Q: What does MACE-MPA-0 (machine-learned potential) give for Sc$_3$BiO$_4$Se$_2$ in No. 38 (remark: doubtful: the cell and its end members may not have kept one structure)?
A: The mixing enthalpy with respect to I4/mmm Bi$_2$O$_2$Se and I4/mmm Sc$_2$O$_2$Se is 35.12 meV atom⁻¹.

Q: What does DFT-PBEsol give for ScBi$_3$O$_4$Se$_2$ in No. 38 (remark: doubtful: the cell and its end members may not have kept one structure)?
A: The mixing enthalpy with respect to I4/mmm Bi$_2$O$_2$Se and I4/mmm Sc$_2$O$_2$Se is 28.52 meV atom⁻¹.

Task: estimate the SevenNet-0 (machine-learned potential) result for ScBiO2Se in Cmcm (remark: doubtful: the cell and its end members may not have kept one structure).
Answer: mixing enthalpy with respect to I4/mmm Bi$_2$O$_2$Se and I4/mmm Sc$_2$O$_2$Se 5.362 meV atom⁻¹